Computed values

We ran DFT-PBEsol on Mg5RhZn (P4/mmm) (remark: without LO-TO splitting) and found that its highest zone-center phonon frequency is 301 cm⁻¹.